Simulation summary

1. gaseous Ru(allyl)(CO)2, name: (allyl)dicarbonylruthenium: binary-encounter-Bethe (BEB) theory on G0W0 levels//ωB97X-D3(BJ) (remark: not checked against measurements) σ_max (total electron-impact ionization) 20.7 Å², position of the maximum in the electron ionisation cross-section 78 eV
2. hydroxylated monoclinic HfO₂(1̄11) surface with terminal and bridging OH densities of 2.3 and 2.3 nm⁻², respectively, reaction O-H* + ZrCp(NMe2)3 → O-Zr(C5H5)(NMe2)2* + HNMe2 (first ligand exchange), 1.31 nm² cell: rev-vdW-DF2//r2SCAN+rVV10 (remark: not checked against measurements) reactant adsorption energy (negative if bound) -1.00 eV, E(separated products) − E(separated reactants) -0.73 eV, energy of the separated products relative to the separated reactants, at the best site found -2.69 eV, energy of reaction from isolated reactants to adsorbed products, before any product desorbs -1.48 eV, E_des (product) 0.75 eV
3. non-crystalline In-Zn oxide of metal composition In:Zn = 1:3, Zn atom (neighbours O at 1.94, 2.02 and 2.06 Å; H at 1.74 Å; nearest metal Zn at 2.75 Å; 1.74 Å from the defect) at an O vacancy holding one H (charge -1; as H on metal; the missing O was bonded to 1 In and 3 Zn; nearest metals Zn at 1.9 Å, Zn at 2.1 Å, Zn at 2.1 Å, In at 2.2 Å and Zn at 3.1 Å): HSE06 on r2SCAN geometries (remark: such values missed their lab check; a learned potential made the glass; it may ionize in a larger cell; metals trap two of the electrons, and in HSE06 such forms are almost never as stable as charge +1) nuclear quadrupole coupling constant C_Q of ⁶⁷Zn -18.6 MHz, quadrupolar asymmetry parameter ηQ 0.27
4. initially bare Ir(100), after adsorbing 13.6 F per nm², 1.18 nm² cell: RPBE//r2SCAN+rVV10 (remark: r2SCAN+rVV10 missed its lab check on level shifts) electronic work function 7.69 eV, work-function difference, modified minus unmodified surface 2.29 eV
5. gas-phase reaction WBr₅ + N₂H₄ → W(NH₂NH)Br₄ + HBr: PW6B95-D3(BJ)//ωB97X-D3(BJ) (remark: the same calculation in ωB97M-V missed its lab check on transition metals' reaction enthalpies; strong spin-orbit coupling is left out) enthalpy change of the reaction at 298 K -42.5 kJ/mol
6. monoclinic Ga₂O₃, Be-on-Ga substitution adjacent to a vacancy on the O sublattice, charge +1, at a 4-fold site of Ga and a 3-fold site of O, Cs symmetry: HSE06 at r2SCAN's lattice mean separation of the defect's beryllium atom from 3 neighbouring oxygen atoms 1.568 Å
7. oxalic-acid-induced rupture of the Al-N linkage in the Al(OH)₂(H₂O)-NHAl(OH)₂(H₂O) cluster (a model of AlN) in aqueous solution, 3 further explicit waters, etchant at 1 mol/L, a path on which the metal first binds the new group: ωB97M-V/C-PCM//B3LYP-D4 (remark: this method missed its lab check; includes the metal's uptake of water; the metal may hold too few waters; forms with a further bridge, which can be much lower, were left out) ΔG of the reactant complex vs. separated reactants (25 °C) -26.1 kJ/mol, first transition-state free energy referenced to the reactants at infinite separation (aluminum–oxygen bond formation, 25 °C) -12.3 kJ/mol, Gibbs energy change at 25 °C from the separated reactants to the first intermediate (bond uncleaved, metal bearing a new group other than water) -54.4 kJ/mol, ΔG(separated reactants → Int2) at 25 °C, with the bond still intact and a new ligand other than water on the metal -106.0 kJ/mol, Gibbs free energy change from the isolated reactants to transition state 3 (aluminum–nitrogen bond scission) at 25 °C -35.7 kJ/mol, ΔG(separated reactants → product complex) at 25 °C -149.8 kJ/mol
8. C-type Y₂O₃, Hf-on-Y substitution adjacent to a H interstitial, charge +1, spin 1/2, on the Y site with 6 O at a mean 2.28 Å, about C1 symmetry, nucleus: Y with 6 O at 2.26 to 2.33 Å and 1 H at 2.41 Å, 2.41 Å from the atom with the most spin: DD-PBE0 on HSE06 geometries (remark: this charge is never the stable one) Voronoi spin population of the atom -0.004 electrons
9. VSi2 in P6222, Br migration by the interstitial mechanism, at rest Br takes a site of Si and pushes that atom out, in the fastest direction, within the (001) plane, under 1 bar of Br2, as if the solution stayed dilute and no compound formed: PBEsol + harmonic transition-state theory on rescaled r2SCAN geometries and vibrations (remark: not checked against measurements; the lowest interstitial has a host atom off its site, which may take a high barrier to reach; in the undisturbed crystal it would dissolve less, bind to vacancies much more strongly and perhaps move faster; the small cell strains the saddle, raising its energy) log10 P (permeability in atoms/m/s, T = 100 °C) -106.3, log10 P (permeability in atoms/m/s, T = 400 °C) -51.6, log10 P (permeability in atoms/m/s, T = 800 °C) -26.2
10. hydroxyl-terminated monoclinic ZrO₂(001) with 7.5 bridging OH/nm², loaded with 0.9 HCl/nm², 1.07 nm² cell: r2SCAN+rVV10 (remark: from a provisional projection) mean ICOHP per H–O bond, added H with 1 O neighbours -9.24 eV, avg. H-O bond order from ICOBI, added H on 1 O 0.77
11. Cl at the Σ19 (331)[11̄0] symmetric-tilt GB of fcc Cu, substituting for Cu, 0.9 solute atoms per nm²: r2SCAN closest Cl-Cu approach 2.27 Å, QTAIM (Bader) atomic charge of the Cl solute -0.59 e, additional expansion perpendicular to the boundary plane vs. the clean boundary 0.09 Å
12. α-quartz SiO₂, S-on-O substitution adjacent to a Cu interstitial, charge 0, spin 1/2, about C1 symmetry, nucleus: O with 2 Si at 1.62 Å, 3.21 Å from the atom with the most spin: HSE06 (remark: this charge is never the stable one) principal component of A(¹⁷O) with the smallest absolute value -8.11 MHz, ¹⁷O HFC principal value Aii (second largest in magnitude) -8.21 MHz, largest-magnitude principal value of the ¹⁷O hyperfine tensor -10.3 MHz, core-polarization contribution to the ¹⁷O isotropic hyperfine coupling constant 0.25 MHz
13. Si(100)-(2×1):H (one H per dimer atom), reaction Si-H* + SiH3Me → Si-SiH2Me* + H2 (ligand exchange on a hydrogen-ended surface), 1.18 nm² cell: HSE06-D3(BJ)//r2SCAN+rVV10 with a ωB97M-V cluster correction (remark: not checked against measurements) E_ads before reaction (negative = bound) -0.31 eV, net energy change from isolated reactants to isolated products -0.15 eV
14. reaction Rh(C2H4)2(Cp)* → Rh(C2H4)2* + (Cp)* on Rh(111) precovered with 5.1 H per nm², 1.57 nm² cell: optB88-vdW//rev-vdW-DF2 (remark: the same calculation in rev-vdW-DF2 missed its lab check on clean surfaces' barriers; the path may rise further; only an estimate, as no saddle converged) ETS − EIS, with the adsorbed reactant as initial state 0.68 eV
15. a-La₂Si₂O₇, reaction La-O + H2 → La-H + H-O of one molecule with one La-O bond, at one 2.43 Å bond picked as typical, with the attacked La bonded to 8 O, and the leaving O to 1 Si and 2 La at angles of 108° and 157° to the bond: PBE0-D3(BJ) on r2SCAN+rVV10 geometries (remark: a learned potential made the glass; the attacked bond doesn't fully break) calculated transition-state band gap at Γ 5.77 eV, calculated Γ-point band gap of the product supercell 5.42 eV
16. β-Si₃N₄(0001) surface with 6.0 NH₂ groups and 6.0 NH groups per nm², etch step (*N)2(*NH)Si(CH3) + H2O(g) → (*N)2(*NH)Si(OH) + CH4(g) (H2O replacing CH3), 1.50 nm² cell: r2SCAN+rVV10 (remark: the saddle may be that of another motion; charges from the smooth valence density) Bader charge QB (reacting Si, TS) 2.93 e, Bader charge QB (reacting C, TS) -0.04 e, Bader charge QB (reacting O, TS) -1.33 e, Bader charge QB (reacting H, TS) 0.11 e
17. silicon vacancy (V_Si) near the interface of SiO₂ with (110)-oriented Si₀.₇₅Ge₀.₂₅ coherently strained to silicon, 2.9 Å into the Si0.75Ge0.25 from interface 1, at a site bonded to 2 Ge + 2 Si: HISS (remark: one site in one model; a metastable level in HSE06; includes a wider rearrangement of the stack; the carrier is trapped on other atoms nearby; its rebonding leaves an atom further out short of a bond; not converged with the cell's size; the same calculation in HSE06 missed its lab check) ε(0/-1) − E_VBM, Si₀.₇₅Ge₀.₂₅ 0.95 eV
18. C in Fd3̄m, substitutional La, neutral, 1 unpaired electron, 1e20 defects/cm³: PBEsol (partly with r2SCAN force constants) + T-matrix and Boltzmann transport (remark: the same calculation in r2SCAN missed its lab check; leaves out scattering by the defect's spin or reorientation; rough, as its electronic state depends on the k-points; the force constants are rough; sensitive to a small gap between the defect's levels) mean phonon-defect scattering rate at 4 THz (mass perturbation only) 11 ns⁻¹, mean phonon-defect scattering rate at 6 THz (mass perturbation only) 360 ns⁻¹, mean phonon-defect scattering rate at 8 THz (mass perturbation only) 510 ns⁻¹, mean phonon-defect scattering rate at 12 THz (mass perturbation only) 85 ns⁻¹, mean phonon-defect scattering rate at 16 THz (mass perturbation only) 57 ns⁻¹, mean phonon-defect scattering rate at 24 THz (mass perturbation only) 80 ns⁻¹
19. bilayer of GaSe-type GaInTe2 (Te-In-Ga-Te from the bottom) on GaSe-type GaInTe2 (Te-Ga-In-Te from the bottom) in AbbA AccA stacking, sites lettered from the bottom, anions in capitals: r2SCAN+rVV10 (remark: not checked against measurements) ΔE relative to AbbA BaaB stacking 87.01 meV per unit cell, spacing of the atomic planes bounding the van der Waals gap 4.220 Å
20. perovskite BaTiO3 with 1 In for Ti and 1 Nb for Ti in 8 formula units, lowest arrangement found, stress-free, space group Cm, pseudocubic axes a ≤ b ≤ c: LDA (remark: not checked against measurements; includes local shifts around the defects) mean polar displacement Δ_Ti along a 0.063 Å, mean Ti polar displacement along the b axis 0.063 Å, c component of the average Ti polar displacement 0.130 Å
21. the aqueous cleavage of the Si-Si bond of Si(SiH3)F2-SiH3 (a cluster model of silicon) by water, 6 further explicit waters, in pure water, associative path: PBE0-D3(BJ)/SMD//B3LYP-D4 (remark: this method missed its lab check) Gibbs free energy of activation ΔG‡ at 25 °C for the greatest climb from the reactants or any previously reached minimum 61.8 kJ/mol, log10 of the Eyring rate constant per bond (s⁻¹) in pure water at 25 °C 2.0
22. Si2N2O in Cmc21, Ni on Si's site, charge -2, spin 1, about C1 symmetry, nucleus: Si with 1 O at 1.57 Å and 3 N at 1.74 to 1.75 Å, 3.06 Å from the atom with the most spin: r2SCAN on HSE06 geometries Voronoi spin population of the atom 0.006 electrons
23. gas-phase DEA to GaH₂(hmds) forming GaH₂ + hmds⁻, hmds: bis(trimethylsilyl)amido: r2SCAN-D4//ωB97X-D3(BJ) (remark: not checked against measurements) thermochemical threshold at 0 K 1.42 eV
24. complex formed between NbI₅ and SiCl₃ prior to the gas-phase abstraction yielding NbI₄ and SiCl₃I, doublet: PW6B95-D3(BJ)//ωB97X-D3(BJ) (remark: not checked against measurements) ΔH_298 with respect to the isolated reactants -28.7 kJ/mol
25. the reaction NiCl2* → NiCl* + Cl* on Al/Ni-terminated NiAl(110) precovered with 22.4 Ni per nm², 0.94 nm² cell: rev-vdW-DF2 (remark: this method puts whole depositions too far uphill; the surface itself rearranges; the layer rearranges into a higher form than its reference, and a lower one may exist; an adsorbed state may be short-lived; the layer rearranges into a lower form than its reference) surface reaction energy ΔE, each adsorbate in its own cell -0.10 eV
26. In on Hf's site near the interface of amorphous HfO2 on amorphous InGa3Zn2O8, 5.7 Å into the amorphous HfO2 from interface 2, at a site bonded to 7 O, Fermi level at the VBM of amorphous InGa3Zn2O8, against tetragonal In and hcp Hf: HSE06 (remark: one site in one model; includes a wider rearrangement of the stack; a hybrid's energy for a metal is a doubtful reference; not checked against measurements) defect formation energy E_f for q = -1 8.63 eV
27. aqueous oxidation of the Si-P bond of SiH2(OH)-PH2 (a cluster model of phosphorus-doped silicon) by H2O2 with HCl, 3 further explicit waters, etchant at 1 mol/L, its parts already together, an alternative to the lowest path found, multistep oxidation: PBE0-D3(BJ)/SMD//B3LYP-D4 (remark: this method missed its lab check) Gibbs free energy of activation ΔG‡ at 25 °C for the greatest climb from the reactants or any previously reached minimum 82.0 kJ/mol
28. a shorted capacitor of polar (Pca21) Hf0.5Zr0.5O2 (001) between W(110) electrodes, 8 cation planes thick, ordered alloy, bcc W strained to fit the film, abrupt single-domain model, polarization counted from cubic fluorite, with Sc in place of all the outermost cations and 1/2 O removed for each outermost cation at its top interface, polarized away from the top interface: PBEsol on r2SCAN+rVV10 geometries (remark: the same calculation in HSE06 missed its lab check) Schottky barrier for electrons ΦBn (P away from the contact) 2.11 eV, φBn at the interface where P points from the film into the electrode 1.75 eV, EF − EV at the interface that the polarisation points away from 1.94 eV, hole barrier height for polarization directed toward the interface 2.30 eV
29. reaction SiH₂I₂* → SiH₂I* + I* on Si-terminated IrSi(011) (axes b < a < c) precovered with 5.1 F per nm², 1.57 nm² cell: harmonic transition-state theory on optB88-vdW//rev-vdW-DF2 (remark: the same calculation in rev-vdW-DF2 missed its lab check on clean surfaces' barriers; a bond is so stretched that an adsorbate may be little more than its pieces; an adsorbed state may be short-lived) 300 °C reverse rate constant per site at unit coverages, log10(k/s⁻¹) -7.1
30. Al2O3 on 4H-SiC(0001), Al atom (bonded to 3 O at 1.81 to 1.91 Å and 1 Al at 2.48 Å; 1.9 Å from the defect's centre; 5.0 Å into the amorphous Al2O3 from the interface at the C face (000-1) of 4H-SiC) at an O vacancy (charge 0; 5.3 Å into the amorphous Al2O3 from the interface at the C face (000-1) of 4H-SiC) in a stack: PBEsol ΔSCF on HSE06 geometries (remark: atoms' shifts narrowly missed their lab check; one small model of the interface; the frozen core made Al's shifts 12% off in test molecules) Al 2p chemical shift relative to the same atom in the absence of the defect -1.39 eV, Al 2p initial-state shift referenced to the same atom without the defect -0.84 eV, final-state contribution to the Al 2p core-level shift relative to the same atom without the defect -0.55 eV
31. zircon-type HfSiO₄, Fe-on-Hf substitution, charge +1, spin 7/2, about C1 symmetry, nucleus: O with 1 Si at 1.69 Å and 1 Fe at 2.12 Å, 2.12 Å from the atom with the most spin: r2SCAN on HSE06 geometries e²qQ/h for ¹⁷O -8.25 MHz, Voronoi spin population of the atom 0.688 electrons
32. amorphous In-Ga-Zn oxide (In:Ga:Zn = 3:1:2), O atom (bonded to 2 In and 1 Zn; 2.77 Å from the defect) at an O vacancy with one H 2.8 Å away (charge -1; as H on metal; the missing O was bonded to 2 In, 1 Ga and 1 Zn; the metals nearest to the vacant site are In at 1.5 Å, In at 2.1 Å, Zn at 2.2 Å, Ga at 2.2 Å and Ga at 3.4 Å): r2SCAN (remark: not checked against measurements; a learned potential made the glass; metals trap two of the electrons, and in HSE06 such forms are almost never as stable as charge +1; without the cell's charged background, about 0.2 eV higher per unit of positive charge; with the core hole its sign may differ) initial-state chemical shift of the O 1s binding energy from its mean in the defect-free film -0.52 eV, defect-induced initial-state shift in the O 1s binding energy of the same atom 0.13 eV